First-principles data

PbF3 [Fm-3m, no. 225], (001)-oriented surface, 9.0 Å thick film
functional: LDA
computed lowest direct bandgap: 3.275 eV

MgCu3Zn2 [P63/mmc, no. 194], (10-10)-oriented surface, 10.8 Å thick film
functional: r²SCAN+D4
computed band-gap energy: 0.00 eV

VAu3 [P4/nmm, no. 129], (101)-oriented surface, 9.1 Å thick film
functional: r²SCAN-L
near-Fermi-level density of states (DOS, window half-width ≈ 0.2 eV): 0.586 states/eV per atom

TiS [I41md, no. 109], (110)-oriented surface, 11.3 Å thick film
functional: HSE
remark: doubtful: it includes the strain energy of another functional's geometry
surface energy σ: 1.55 J/m^2

ordered SrMg0.5Zn0.5 [P4/mmm, no. 123], (110)-oriented surface, 8.2 Å thick film
functional: rMS-RPBEl
remark: doubtful
near-Fermi-level density of states (DOS, window half-width ≈ 0.2 eV): 0.980 states/eV per atom

K2NaRhF6 [Fm-3m, no. 225], (110)-oriented surface, 11.8 Å thick film
functional: GGA-PBEsol
surface energy σ: 0.44 J/m^2

ScZr2Zn5 [I4/mmm, no. 139], (100)-oriented surface, 6.6 Å thick film
functional: LDA
remark: doubtful: it includes the strain energy of another functional's geometry
surface energy σ: 1.98 J/m^2

Cu3SbSe4 [Pmn21, no. 31], Bi replacing Se (site 1 of 3), site fraction 1/16
functional: AM05
remark: doubtful: it includes the strain energy of another functional's geometry
substitution energy E_sub: 0.96 eV

OsAl, (110) thin film, roughly 11 Å in thickness, outermost Os sites occupied by Ru
functional: HSE
near-Fermi-level density of states (DOS, window half-width ≈ 0.2 eV): 0.693 states/eV per atom

MgCu2TiS4 [I-4]
functional: AM05
G_VRH: 17.00 GPa
Young's modulus (Voigt–Reuss–Hill average): 47.53 GPa
elastic tensor component C11: 94.89 GPa
elastic tensor component C12: 66.36 GPa
elastic tensor component C13: 70.60 GPa
elastic tensor component C33: 96.81 GPa

BaCoNiP2 [I-4m2], (100) surface, 3.8 Å film
functional: PBEsol+DMFT
maximum long-time d-shell magnetic moment in the paramagnetic phase: 0.413 μB
maximum short-time (τ = 0) d-shell moment: 1.409 μB
quasi-particle mass in units of the bare band mass: 1.444

RbSnCl2I [P21/m, no. 11], (110)-oriented surface, 9.2 Å thick film
functional: GGA-PBEsol
electron affinity: 3.06 eV

Hf2BTe [R-3m], neutral B vacancy, 28-atom cell, from the pure elements
functional: SevenNet-0 (machine-learned potential)
ΔEf: 1.91 eV

PbFCl-type CaHCl, Se replacing Cl, site fraction 1/16
functional: r²SCAN+D3(BJ)-ATM
computed largest eigenvalue gap in the neighborhood of the Fermi level: 3.004 eV
computed HOMO-LUMO energy gap ΔEHL: 0.876 eV

TiNb3C2As2 [P3m1, no. 156], (11-20)-oriented surface, 8.2 Å thick film
functional: BEEF-vdW
near-Fermi-level density of states (DOS, window half-width ≈ 0.2 eV): 0.569 states/eV per atom

AgAuSn [F-43m, no. 216], neutral Au-on-Sn antisite defect, 24-atom host supercell, chemical potentials taken from the elemental phases
functional: AM05
remark: doubtful: it includes the strain energy of another functional's geometry
ΔEf: 1.25 eV

In8N3P2As3 [Pm, no. 6], neutral P-site vacancy (site 2 of 2), 32-atom host supercell, chemical potentials taken from the elemental phases
functional: PBEsol+D3
remark: doubtful: it includes the strain energy of another functional's geometry
ΔEf: 1.33 eV

Ta3Ni2 [I4/mmm, no. 139]
functional: GGA-PBEsol
B0: 221 GPa

CoAl11 [P-3m1], Pt substituting for Co, 1 in 4
functional: GGA-PBEsol
substitution energy E_sub: -0.94 eV

La2Pt4AuSn3 [P-4m2, no. 115], neutral H in an interstitial position, 30 atoms per supercell
functional: HSE
near-Fermi-level density of states (DOS, window half-width ≈ 0.4 eV): 0.462 states/eV per atom

Mg2AgInSe4 [Cm, no. 8]
functional: BLYP
remark: doubtful: the gap is so narrow that the bands may be inverted
hole effective mass (harmonic mean over directions): 0.732 mₑ

ordered SrSe0.75Te0.25 [Pmmm, no. 47]
functional: MACE-MPA-0 (machine-learned potential)
θD from the mean sound velocity: 244.1 K

CaIr2Sn2 [P4/nmm, no. 129], neutral Sn-on-Ir antisite defect (5-fold site), 30-atom host supercell, chemical potentials taken from the elemental phases
functional: vdW-DF3-opt1
remark: doubtful: it includes the strain energy of another functional's geometry
ΔEf: 0.87 eV

KSO4 [P-1, no. 2], F replacing O (site 4 of 4), site fraction 1/16
functional: GGA-PBEsol
total magnetic moment per cell: 1 μB
maximum local spin moment: 0.348 μB

MgCdZn3Te5 [Cm]
functional: r²SCAN
average volume per atom: 30.8 Å3/atom

PbSnS2 [P21/c]
functional: BEEF-vdW
computed band-gap energy: 1.18 eV
lab value: PbSnS2 (Pnma): optical gap 1.05 eV

Zr3Pd5 [P4/mmm]
functional: GGA-PBEsol
B0: 167 GPa

HfIrAl5 [P4/mmm, no. 123]
functional: r²SCAN
near-Fermi-level density of states (DOS, window half-width ≈ 0.4 eV): 0.312 states/eV per atom

AuCuSn2 [P-3m1, no. 164]
functional: r²SCAN
ΔEf: -0.07 eV/atom

TiCo3 [R-3m], (0001) surface, 6.1 Å film
functional: r²SCAN
remark: doubtful
WF: 4.98 eV

SbS [Cm, no. 8]
functional: rev-vdW-DF2
lattice constant a: 5.516 Å
unit cell dimension b: 13.73 Å
lattice constant c: 3.820 Å
ρ: 4.882 g/cc
average nearest-neighbor distance: 2.578 Å
S–neighbour distance averaged over the 2 closest atoms: 2.580 Å

Ni6Zn8Ga [R-3], (10-11) surface, 11.1 Å film
functional: HSE12s
computed band-gap energy: 0.00 eV